Computed values

Task: estimate the HSE06+D3 result for Sr2Ca2IBr7 [Cm].
Answer: energy of mixing from SrCaI4 and SrCaBr4 in the P2/m structure 2.744 meV/atom

Task: estimate the DFT-r2SCAN result for ordered Sr0.5Ca0.5I0.75Br1.25 [Cm] (remark: doubtful: it includes the strain energy of another functional's geometry).
Answer: energy of mixing from SrCaI4 and SrCaBr4 in the P2/m structure 0.634 meV/atom